First-principles data

osbornite (titanium(III) nitride), (001) surface, thickness t = 4.2 Å | DFT (PBEsol) | surface energy γ 1.58 J m-2
Pt₂In₃Sn [R3m] | DFT (PBE) | cell parameter a 4.599 angstrom | lattice parameter c 22.51 angstrom
InAlN₂ [P3m1], Cd replacing Al (site 2 of 2), 1 out of 8 | DFT (PBEsol) | energy of substitution 4.70 eV
InGaO₃ [R32] | r2SCAN meta-GGA | electron effective mass 0.21 m_0